Calculated properties

crystal & case & method & remark & result \\
\hline
hydroxylated rutile SnO2(110), with 4.7 terminal OH and 4.7 bridging OH per nm² & reaction O-H* + Sn(iPr)(NMe2)3 → O-Sn(iPr)(NMe2)2* + HNMe2 (first ligand exchange), 1.29 nm² cell & r²SCAN+rVV10 & sensitive to the slab's thickness & Bader net atomic charge on the reacting H atom, transition state 0.62 e; Bader net atomic charge on the reacting Sn atom, transition state 1.94 e; Bader net atomic charge on the reacting N atom, transition state -1.20 e \\
zinc-blende ZnS(110), with one H2S for each top Zn, a third of them split into SH and H & reaction S-H* + AlMe3 → S-AlMe2* + CH4 (first ligand exchange), 1.22 nm² cell & r²SCAN+rVV10 & the reference surface relaxed to a lower form & Bader net atomic charge on the reacting H atom, transition state 0.26 e; Bader net atomic charge on the reacting Al atom, transition state 2.38 e; Bader net atomic charge on the reacting C atom, transition state -0.66 e \\
hydroxylated monoclinic HfO2(-111) with 2.3 singly coordinated (terminal) OH, 2.3 bridging OH and 2.3 H2O per nm² & reaction O-H* + MgCp2 → O-Mg(C5H5)* + CpH (first ligand exchange), surface supercell of 1.31 nm² & r²SCAN+rVV10 & - & Bader net atomic charge on the reacting H atom, transition state 0.47 e; Bader net atomic charge on the reacting Mg atom, transition state 1.73 e \\
amorphous SiO2 surface bearing 4.1 OH groups per nm² & reaction O-H* + O-GeF3* → (O)2GeF2* + HF (later ligand exchange; following O-H* + GeF4 → O-GeF3* + HF; the grafted Ge is bonded to one O and one OH of the surface), surface supercell of 1.45 nm² & r²SCAN+rVV10 & one patch of a glass that a learned potential made & Bader net atomic charge on the reacting H atom, transition state 0.68 e; Bader net atomic charge on the reacting O atom, transition state -1.45 e; Bader net atomic charge on the reacting Ge atom, transition state 2.69 e; Bader net atomic charge on the reacting F atom, transition state -0.71 e \\